DFT results

| formula | symmetry | case | method | vacuum work function [eV] |
|---|---|---|---|---|
| SrCaAg3 | Cmcm | (010)-oriented surface, 13.9 Å thin film | PBEsol+D3(BJ) | 2.88 |
| AlNbC2 | R-3m | (10-10)-oriented surface, 9.0 Å thin film | r2SCAN meta-GGA | 4.45 |